Computed values

Task: estimate the HSE06+D3 result for monoclinic SbSe2 in C2/m (+3% (001) biaxial strain, out-of-plane dimension fixed).
Answer: average nearest-neighbour interatomic distance 2.496 Å, distance from antimony to the closest atom in its first coordination shell 2.562 Å and longest center-to-vertex distance in the Sb coordination polyhedron 2.912 Å

Task: estimate the r²SCAN result for Sc5P4S in I4/mmm (at 6 GPa).
Answer: a 3.681 Å, c lattice constant 26.02 Å, mass density 3.587 g/cm³, average nearest-neighbour interatomic distance 2.578 Å, distance from scandium to the closest atom in its first coordination shell 2.567 Å and longest center-to-vertex distance in the Sc coordination polyhedron 2.640 Å